Computed values

Q: What does r2SCAN+rVV10 give for a shorted capacitor of polar (Pca21) Hf0.5Zr0.5O2 (001) between Pt(110) electrodes (8 cation planes thick, ordered alloy, fcc Pt strained to fit the film, abrupt single-domain model, polarization counted from cubic fluorite, polarized from bottom to top, with one O vacancy in the outermost layer at the bottom interface, one per 79 Å², neutral cell, planes counted from the interface that the polarization points away from) (remark: not checked against measurements; the electrode is strained by up to 5.7%; an electrode reconstructed)?
A: The energy shift of the bands in cation layer 1 upon defect formation (EF set to zero) is -0.02 eV, the energy shift of the bands in cation layer 2 upon defect formation (EF set to zero) is -0.07 eV, the energy shift of the bands in cation layer 3 upon defect formation (EF set to zero) is -0.06 eV, the energy shift of the bands in cation layer 4 upon defect formation (EF set to zero) is -0.04 eV, the energy shift of the bands in cation layer 5 upon defect formation (EF set to zero) is -0.03 eV and the energy shift of the bands in cation layer 6 upon defect formation (EF set to zero) is -0.01 eV.

Task: estimate the ωB97M-V//PBE0-D3(BJ) result for the gas-phase reaction Ni(MeCp)2 + HF → Ni(MeCp)F + MeCpH (remark: not checked against measurements; unsure, as CCSD(T) disagrees).
Answer: reaction enthalpy at 298 K 54.9 kJ mol⁻¹, ΔrG (298 K, 1 bar) 42 kJ mol⁻¹, ΔrG (500 K, 1 bar) 33 kJ mol⁻¹ and ΔrG (700 K, 1 bar) 26 kJ mol⁻¹

Task: estimate the DFT-PBEsol result for monoclinic (P21/c) ZrO2 with Ag on 6.25% of the cation sites and compensating vacancies on 4.69% of the O sites (stress-free, one quasi-random Zr30Ag2O61 cell).
Answer: orientationally averaged static dielectric constant, clamped cell 20.0, lowest principal low-frequency permittivity at constant strain, electronic plus ionic 17.0, intermediate principal clamped static permittivity ε^S 20.9 and largest principal static dielectric constant at fixed strain 22.0

Q: What does DFT-r2SCAN give for O interstitial near the SiO₂/Si₃N₄ interface (0.5 Å into the amorphous Si3N4 from interface 1, bonded to 2 Si at charge +1, bonded to 2 Si at charge -2, Fermi level at the VBM of amorphous Si3N4, against O2 molecules) (remark: one site in one model; not checked against measurements)?
A: The formation energy (q = +1) is -0.66 eV and the formation energy (q = 0) is -0.92 eV.

Task: estimate the r2SCAN+rVV10 result for one Ne atom in porous OSG (SiCOH) with CH3/Si = 2/3 (Si₂₇C₁₈O₄₅H₅₄ cell) (remark: not checked against measurements; the glass is a bond-switching model).
Answer: median over 5 cells of the minimum solution energy (relative to the free gas, negative if bound) -0.11 eV and solution energy E_sol including ZPE at the lowest-energy site (vs. the free gas, negative = bound, median of 5 cells) -0.11 eV

Task: estimate the DFT (LDA) result for a bilayer van der Waals heterostructure of HfSe₂ on GaSe in the antiparallel AbbA BaC configuration (sites lettered from the bottom, anions in capitals, strained to a common lattice) (remark: not checked against measurements).
Answer: valence band edge Ev relative to the vacuum above the top surface -5.615 eV and CBM vs. vacuum (top surface) -5.275 eV

Q: What does ωB97X-D3(BJ) give for the transition state of the gas-phase protolysis CoCp2 + HI → CoCpI + CpH (quartet path)?
A: The interatomic distance R(H-C) of the incipient bond is 1.88 Å and the Mayer bond order of the forming H-C bond is 0.12.

Task: estimate the r2SCAN ΔSCF result for a complex of a substitutional Se dopant and a substitutional Ga dopant (Se_Si–Ga_Si) in diamond cubic elemental silicon (Fd3̄m, cubic) (charge +1, atom: Se with 3 Si at 2.46 to 2.47 Å and 1 Ga at 2.65 Å, part of the defect) (remark: such values missed their lab check, which had only other elements; one k-point can split like atoms by about 0.3 eV).
Answer: initial-state term of ΔEB(Se 3d) (reference: Se on the Si site, defect charge 0) 0.61 eV

Task: estimate the RPBE//rev-vdW-DF2 result for Ti(CH3CH(CH3)O)3 adsorbed on Si-terminated C49-TiSi2(021) (axes a < c < b) (remark: the same calculation in rev-vdW-DF2 missed its lab check).
Answer: E_form using solid Ti and CH₄, H₂O and H₂ gases as references 4.89 eV

Task: estimate the r2SCAN + transition-state theory result for molecular H₂ at an interstitial site in a-InGaZnO₄ with a reduced density of 4.75 g/cm³ (mean over sites beside voids) (remark: a learned potential made the glass; not checked against measurements).
Answer: decimal logarithm of the per-second rate of the lowest-barrier step from H₂ to a metal-bonded H plus a hydroxyl group at 100 °C, charge 0 7.1, decimal logarithm of the per-second rate of the lowest-barrier step from H₂ to a metal-bonded H plus a hydroxyl group at 250 °C, charge 0 8.3 and decimal logarithm of the per-second rate of the lowest-barrier step from H₂ to a metal-bonded H plus a hydroxyl group at 400 °C, charge 0 9.0

Q: What does rev-vdW-DF2 give for the reaction CH2CCC* + O* → CHCCC* + OH* on Ru(0001)?
A: The length of the breaking C-H bond in the transition state is 1.47 Å, the d(H–O) at the transition state for the incipient bond is 1.28 Å, the transition-state imaginary-mode wavenumber with immobile slab atoms, sign dropped is 1605 1/cm, the transition-state net Bader charge of the adsorbate is -1.60 e and the zero-point energy contribution to the forward activation barrier is -0.18 eV.

Task: estimate the harmonic transition-state theory on optB88-vdW//rev-vdW-DF2 result for the dissociation of adsorbed NH₃ into adsorbed NH₂ and H on F-precovered Ir(111) (7.8 F atoms per nm²) (1.03 nm² cell) (remark: the same calculation in rev-vdW-DF2 missed its lab check on clean surfaces' barriers).
Answer: log₁₀ of the forward rate constant kf (s⁻¹) at 200 °C -7.3, log₁₀ of the forward rate constant kf (s⁻¹) at 300 °C -3.7, log₁₀ of the forward rate constant kf (s⁻¹) at 400 °C -1.1 and log10 kb (s⁻¹ per site, unit coverages) at 300 °C 6.3